Simulation summary

Formula	Space group	Functional	Result
Hf2CuIn	I4/mmm	r2SCAN	resistivity times mean free path along worst axis 28.8 ×10⁻¹⁶ Ω m²
Sr2AgSn	P4/mmm	r2SCAN	resistivity times mean free path along worst axis 37.6 ×10⁻¹⁶ Ω m²
ordered Hf0.5Zr0.5Ga3	P4/mmm, tetragonal	r2SCAN	resistivity times mean free path along worst axis 9.38 ×10⁻¹⁶ Ω m²
ordered ScHf0.75Zr0.25	C2/m, monoclinic	r2SCAN	resistivity times mean free path along worst axis 15.8 ×10⁻¹⁶ Ω m²; spin polarisation of current -2 %
ZrCu3Si2	C2/m, monoclinic	r2SCAN	resistivity times mean free path along worst axis 22.4 ×10⁻¹⁶ Ω m²
Sr3Pt3Zn2	Cmcm, orthorhombic	r2SCAN	resistivity times mean free path along worst axis 43.1 ×10⁻¹⁶ Ω m²
Sr2NiAu	Amm2	r2SCAN	resistivity times mean free path along worst axis 45.4 ×10⁻¹⁶ Ω m²
Hf4IrCu3	Pmmm, orthorhombic	r2SCAN	resistivity times mean free path along worst axis 34.6 ×10⁻¹⁶ Ω m²
Hf4Ir3Zn	I4/mmm, tetragonal	r2SCAN	resistivity times mean free path along worst axis 20.0 ×10⁻¹⁶ Ω m²
SrCaNi2In4	Amm2	r2SCAN	resistivity times mean free path along worst axis 24.3 ×10⁻¹⁶ Ω m²
Sr2Rh4GeAs3	P-4m2, tetragonal	r2SCAN	resistivity times mean free path along worst axis 49.9 ×10⁻¹⁶ Ω m²
Mg3Ni4Ga	I4/mmm, tetragonal	r2SCAN	resistivity times mean free path along worst axis 10.9 ×10⁻¹⁶ Ω m²; spin polarisation of current 51 %